DFT results

## transition state of the gas-phase oxygen transfer Co(CO)3 + N2O → CoO(CO)3 + N2, quartet path
ωB97X-D3(BJ) results
total spin population on the atoms of the first reactant: 2.00

## pre-reactive complex of the abstraction TaI5 + SiH3 → TaI4 + SiH3I in the gas phase, in the doublet electronic state
ωB97X-D3(BJ) results
total spin population on the atoms of the first reactant: 0.11

## the transition state of the gas-phase abstraction Cu(iPr-amd) + CH3 → Cu(CH3CH(CH2)NC(CH3)NCH(CH3)CH3) + CH4, doublet path; iPr-amd: N,N'-diisopropylacetamidinate
ωB97X-D3(BJ) results
total spin population on the atoms of the first reactant: 0.66

## pre-reaction complex of the gas-phase ligand exchange MoOCl3 + AlH(CH3)2 → MoH(O)Cl2 + Al(CH3)2Cl, in the doublet electronic state
ωB97X-D3(BJ) results
total spin population on the atoms of the first reactant: 0.99

## transition state of the gas-phase oxygen transfer CoCp(CO) + N2O → CoOCp(CO) + N2, triplet channel, reaction step 1 of 2
ωB97X-D3(BJ) results
total spin population on the atoms of the first reactant: 1.16

## transition state for the gas-phase silylation reaction MoF5 + Si2H6 → Mo(SiH3)F4 + SiH3F, reaction path with 2S+1 = 2
ωB97X-D3(BJ) results
total spin population on the atoms of the first reactant: 1.07

## reactant complex of the gas-phase abstraction Hf(N(CH3)2)4 + H → Hf(CH3NCH2)(N(CH3)2)3 + H2, in the doublet electronic state
ωB97X-D3(BJ) results
total spin population on the atoms of the first reactant: 0.76

## transition state for the gas-phase abstraction reaction MoOF4 + SiCl3 → MoOF3 + SiCl3F, reaction path with 2S+1 = 2
ωB97X-D3(BJ) results
total spin population on the atoms of the first reactant: 0.34